[DD-RSH-CAM] 4H-silicon carbide in P6₃mc, No. 186, Fe incorporated on the C sublattice (FeC), on the 2a site with 4 Si neighbours at a mean 1.89 Å (remark: this method missed its lab check): highest stable defect charge state = 3 e, lower end of the stable charge-state range = -1 e
[a collision-limit estimate on CCSD(T)//PBE0-D3(BJ) with Lindemann falloff] gas-phase reaction Al(Me-amd)(CH3)2 → Al(CH3)2 + Me-amd, Me-amd: N,N'-dimethylacetamidinate (remark: not checked against measurements; the program warned about an electronic state): log10 of the upper-bound first-order rate constant (s⁻¹) at 300 °C under 100 Pa of N₂ = -27.6
[r2SCAN] InGaZnO₄ (amorphous), O atom (bonded to 2 Ga and 1 Zn; 3.57 Å from the defect) at an O vacancy holding two H (charge +2; as one H on metal and a hydroxyl; the missing O was bonded to 1 Ga and 3 Zn; nearest metals Zn at 1.8 Å, Zn at 1.9 Å, Zn at 2.7 Å, Ga at 3.1 Å and In at 3.4 Å) (remark: such values missed their lab check; a learned potential made the glass): ¹⁷O C_Q = 3.75 MHz, electric field gradient asymmetry parameter = 0.67
[one-shot HSE06 on r²SCAN+rVV10 orbitals and geometries] a free-standing (010) film of 6 cation layers cut from monoclinic (P21/c) HfO2, 1×2 cell, bare (remark: this method missed its lab check; the k-mesh can miss a band edge): E_vac − E_VBM(bulk) averaged over both surfaces = 9.00 eV
[r²SCAN ΔSCF on r²SCAN+rVV10 geometries] SiO₂ (amorphous, dried, strained and exposed Si, free OH: 1.4/nm²), C atom (in C3H9HfO3; bonded to 3 H and O; C-O 1.45 Å) of reacted Hf(OMe)4 (split into C3H9HfO3 (on O and Si) and CH3O (on Si)), coverage 0.69 per nm² (remark: not checked against measurements; one small patch, and a learned potential made the glass; the surface is metastable, as it has a lower form; other products may be lower): C 1s XPS chemical shift from C bound to 3 H and one O in gas-phase hafnium(IV) methoxide = 0.81 eV, initial-state part of the C 1s shift (relative to C bonded to 3 H and O in gaseous Hf(OMe)4) = 1.44 eV, final-state (screening) part of the C 1s shift (relative to C bonded to 3 H and O in gaseous Hf(OMe)4) = -0.63 eV
[r²SCAN+rVV10] a shorted capacitor of wurtzite Al0.67Sc0.33N (0001) between Pt(111) electrodes, 8 cation planes thick, ordered alloy with zigzag chains of the rarer cation, fcc Pt strained to fit the film, abrupt single-domain model, with 2/3 N added for each outermost cation at its top interface, polarized away from the top interface, at the interface that the polarization points away from (remark: not checked against measurements; an electrode reconstructed): vertical distance between the outermost film cations and the electrode's surface plane = 3.21 Å, vertical buckling in the electrode's terminating layer at the interface = 0.91 Å, Bader charge summed over the near half of the electrode, per interface area = 3.84 e/nm², mean N Bader charge (outermost N sites of the film) = -1.28 e, max. height of film N above the film's terminating cation layer = 2.34 Å
[a mean-field microkinetic model on r²SCAN+rVV10//rev-vdW-DF2 (worse than guessing on published processes)] thermal ALD of Rh on Rh(111) using Rh(Me-amd)(CO)₂ and O₃, doses: 10 Pa for 2 s then 100 Pa for 10 s, with 5 s purges, Me-amd: N,N'-dimethylacetamidinate (remark: this model missed its lab check; the model has no sink for the precursor's carbon, so any that stays limits growth; the slab's lower magnetic state isn't used; no growth of Rh, with solid C favoured; that may be false, as this functional puts deposition too far uphill): net GPC (Rh, 300 °C) = 0.00 atoms/nm²
[PBEsol] C54 titanium disilicide, P incorporated on the Si sublattice (PSi) (remark: not checked against measurements): ΔE^f (hydrostatic, ΔV/V_0 = -1.5%) = -27 meV, ΔE^f (hydrostatic, ΔV/V_0 = +1.5%) = 25 meV, E_f(ε) − E_f(0) for biaxial strain ε = -2% in the (001) plane = -51 meV, E_f(ε) − E_f(0) for biaxial strain ε = +2% in the (001) plane = 30 meV, ΔE^f (σ ∥ [100], ε = -1%) = -9 meV, ΔE^f (σ ∥ [100], ε = +1%) = 8 meV
[r²SCAN+rVV10 on rescaled r²SCAN geometries] elemental silver (Ag) in Fm-3m, No. 225, one fluorine atom captured by a single vacancy (remark: not checked against measurements; it has a very soft mode at the vacancy, so its vibrations are rough): base-10 logarithm of the number of vacancies per host atom needed to bind half of the fluorine atoms at 100 °C = -21.8, base-10 logarithm of the number of vacancies per host atom needed to bind half of the fluorine atoms at 400 °C = -13.2, base-10 logarithm of the number of vacancies per host atom needed to bind half of the fluorine atoms at 800 °C = -9.3
[LAK + Landauer transport] the C40 TaSi2(0001) / 7 atomic planes of N-terminated rock-salt TiN(111) / C40 TaSi2(0001) junction, listed from the bottom up, matched at 3:7:3 surface cells, strained by up to 3%, each crystal's close-packed rows turned from the last one's by 17° then 17° (remark: the same calculation in r2SCAN missed its lab check on sharp joins of pure metals; an idealized interface): Sharvin-corrected specific resistance = 6.50 fΩ m², average electron reflection coefficient = 69.1 %, G/A (Landauer) = 0.1063 ×10¹⁵ S/m²
[r²SCAN-D4//ωB97X-D3(BJ)] gas-phase oxidative addition CoCp(CO) + H2O → CoHCp(OH)(CO) (remark: the same calculation in ωB97M-V missed its lab check on activation energies): enthalpy of activation at 298 K (triplet pathway, from separated reactants) = 109.5 kJ mol⁻¹
[rev-vdW-DF2 on r²SCAN+rVV10 geometries] amorphous SiBCN with 8 at.% H (Si₂₈B₂₄N₅₄C₈H₁₀ model), reaction B-N + NH3 → B-NH2 + H-N of one molecule with one B-N bond, at one 1.48 Å bond picked for a low transition state, with the attacked B bonded to 2 N and 1 C, and the leaving N to 2 B and 1 Si at angles of 102° and 112° to the bond (remark: not checked against measurements; the glass is a bond-switching model; this glass's gap and easiest reactions may be those of defects): insertion energy of the intact molecule from the gas phase to a site beside the bond in the empty glass = -0.50 eV
[LDA] (Ca, Hf)-codoped GaN in the rocksalt structure (16.7% and 16.7% of cation sites, respectively), stress-free, one quasi-random Ga32Ca8Hf8N48 cell (remark: the same calculation in r2SCAN+rVV10 missed its lab check): total energy relative to the wurtzite structure = 335.3 meV per formula unit
[r²SCAN-D4//ωB97X-D3(BJ)] vapor-phase conversion of MoCl₄ into MoH(NH₂)Cl₄ via NH₃ oxidative addition (remark: the same calculation in ωB97M-V missed its lab check on transition metals' reaction enthalpies; a species has a lower, rearranged form): ΔH_rxn at 298 K = 77.3 kJ mol⁻¹
[ωB97M-V//r²SCAN+rVV10] otherwise H-saturated Si(001)(2×1), reaction Ge2H5* → GeH* + GeH4(g) (elimination from an adsorbed fragment; the group's GeH3 leaves with one of its own H atoms) at the two atoms of one dimer (Si-Ge2H5 and Si-H), 2.36 nm² cell (remark: not checked against measurements): E_rxn to fully separated products = 1.67 eV, reaction energy with products still adsorbed = 1.35 eV, desorption energy of the gas-phase product = 0.33 eV
[rev-vdW-DF2] oxygen atom adsorbed on the (100) surface of palladium, 1.6 O atoms/nm², most stable site: ν_min(O) (lowest of 3 modes, fixed host) = 229 cm⁻¹, frequency ν of the second stiffest of the three localized O modes with the host held fixed = 233 cm⁻¹, ν_max(O) (highest of 3 modes, fixed host) = 318 cm⁻¹